DFT results

We ran r2SCAN on In3PTe2 (#160) and found that its hole effective mass in the heaviest direction is 1.60 mₑ, its m*_DOS,h is 1.35 mₑ, its energy separation to the next band at the valence band maximum is 0.60 eV, its minimum VB1–VB2 splitting over states near the VBM is 0.46 eV and its heavier-carrier mean m* is 0.41 mₑ. When Sr3(BO3)P (#194) is calculated with r2SCAN, the hole effective mass in the heaviest direction is 12.13 mₑ, the energy separation to the next band at the valence band maximum is 0.65 eV, the minimum direct CB1–CB2 splitting near the CBM is 0.21 eV and the minimum VB1–VB2 splitting over states near the VBM is 0.17 eV. We ran r2SCAN+rVV10 on TlInS2-II and found that its hole effective mass in the heaviest direction is 1.97 mₑ, its energy separation to the next band at the valence band maximum is 1.20 eV, its closest approach in energy of the next band to the lowest conduction band in the vicinity of the CBM is 1.40 eV, its minimum VB1–VB2 splitting over states near the VBM is 0.98 eV and its limited electron DOS mass is 0.58 mₑ. We ran a calculation of effective masses (r2SCAN on HSE06's structure, without spin-orbit coupling) on NaZn3ScO5 (#156) (remark: or more) and found that its hole effective mass in the heaviest direction is 50 mₑ. When Y2O2(CN2) (P63/mmc) is calculated with r2SCAN, the hole effective mass in the heaviest direction is 3.15 mₑ, the energy separation to the next band at the valence band maximum is 0.03 eV, the closest approach in energy of the next band to the lowest conduction band in the vicinity of the CBM is 0.00 eV and the minimum VB1–VB2 splitting over states near the VBM is 0.00 eV. We ran r2SCAN+rVV10 on Ga2OSe2 (#164) and found that its hole effective mass in the heaviest direction is 4.97 mₑ, its energy separation to the next band at the valence band maximum is 0.00 eV, its closest approach in energy of the next band to the lowest conduction band in the vicinity of the CBM is 0.94 eV, its minimum VB1–VB2 splitting over states near the VBM is 0.00 eV and its mean in-plane effective mass of holes m_h* is 0.57 mₑ. We ran r2SCAN on demicheleite-(I) (BiSI) (Pnma) and found that its hole effective mass in the heaviest direction is 1.77 mₑ, its energy separation to the next band at the valence band maximum is 0.09 eV, its closest approach in energy of the next band to the lowest conduction band in the vicinity of the CBM is 0.00 eV, its minimum VB1–VB2 splitting over states near the VBM is 0.00 eV and its limited electron density-of-states effective mass (r2SCAN) is 1.15 mₑ. When zinc-blende AgI is calculated with r2SCAN, the hole effective mass in the heaviest direction is 0.86 mₑ, the energy separation to the next band at the valence band maximum is 0.00 eV, the closest approach in energy of the next band to the lowest conduction band in the vicinity of the CBM is 4.35 eV, the minimum VB1–VB2 splitting over states near the VBM is 0.00 eV, the magnitude of the exchange splitting of the conduction band edge is 0.00 eV and the energy separation between the VBM and the opposite-spin valence band edge is 0.00 eV. When perovskite SmCrO3 is calculated with r2SCAN, the hole effective mass in the heaviest direction is 4.78 mₑ, the energy separation to the next band at the valence band maximum is 0.00 eV, the closest approach in energy of the next band to the lowest conduction band in the vicinity of the CBM is 0.00 eV, the minimum VB1–VB2 splitting over states near the VBM is 0.00 eV, the magnitude of the exchange splitting of the conduction band edge is 0.00 eV and the energy separation between the VBM and the opposite-spin valence band edge is 0.00 eV. When BiCl3 (#176) is calculated with r2SCAN, the hole effective mass in the heaviest direction is 3.13 mₑ, the energy separation to the next band at the valence band maximum is 0.00 eV, the closest approach in energy of the next band to the lowest conduction band in the vicinity of the CBM is 0.34 eV, the minimum VB1–VB2 splitting over states near the VBM is 0.00 eV and the limited electron density-of-states effective mass (r2SCAN) is 1.69 mₑ. We ran r2SCAN+rVV10 on CuTe2I (#14) and found that its hole effective mass in the heaviest direction is 2.13 mₑ, its energy separation to the next band at the valence band maximum is 0.25 eV, its closest approach in energy of the next band to the lowest conduction band in the vicinity of the CBM is 0.00 eV, its minimum VB1–VB2 splitting over states near the VBM is 0.00 eV and its mean in-plane effective mass of holes m_h* is 1.40 mₑ. When HgIn2Se4 (#82) is calculated with r2SCAN, the hole effective mass in the heaviest direction is 0.81 mₑ, the energy separation to the next band at the valence band maximum is 0.00 eV, the closest approach in energy of the next band to the lowest conduction band in the vicinity of the CBM is 1.89 eV, the minimum VB1–VB2 splitting over states near the VBM is 0.00 eV, the magnitude of the exchange splitting of the conduction band edge is 0.00 eV and the energy separation between the VBM and the opposite-spin valence band edge is 0.00 eV.